Computed values

r2SCAN+rVV10 run on clean (2 × 1) Si(001) surface, band of the Ge-H stretch of GeH bonded to three Si (one mode per cell) at the reacting site after the step SiH2Cl2(g) → SiHCl2* + H* (at neighbouring atoms of two dimers in one row (bare Ge and bare Ge)), computational cell 2.4 nm² in area (remark: not checked against measurements; this method's intensities are noisy on Si and Ge, and weak ones by twofold or more; the product may have lower forms) finished: infrared intensity (per cell, field normal to the surface) = 17 km/mol
GGA-PBEsol run on SiO2(101) (α-cristobalite, 4.9 single silanols/nm²), band of the bend of OH bonded to Si (one mode per cell) at the reacting site before the step Hf-O-H* + SiCl4 → Hf-O-SiCl3* + HCl (earlier: HfCl4 binds at O-H and loses Cl as HCl, then H2O replaces the grafted group's Cl with OH, releasing HCl (three times)), computational cell 1.6 nm² in area (remark: not checked against measurements; rough, from few k-points) finished: infrared intensity (per cell, summed over both in-plane directions) = 41 km/mol